The Cs_Sr defect (3-fold site) in Sr2ZnAsBi (P-1, #2) (substitution level 1/12) was studied in vdW-DF-cx (remark: doubtful: it includes the strain energy of another functional's geometry), where its energy of substitution equals 2.2 eV.